Calculated properties

At the LAK on r²SCAN geometries level, an In atom (bonded to 6 O; 3.37 Å from the defect) at interstitial H (charge -1; as H on metal; nearest metals Ga at 1.6 Å, In at 2.1 Å, In at 2.7 Å, Zn at 3.3 Å and In at 3.4 Å) in amorphous-phase InGaZnO4 (remark: such values missed their lab check, which had only other elements; a learned potential made the glass; usually not the lowest form at this charge) shows a ¹¹⁵In nuclear quadrupole coupling constant (C_Q) of 121 MHz.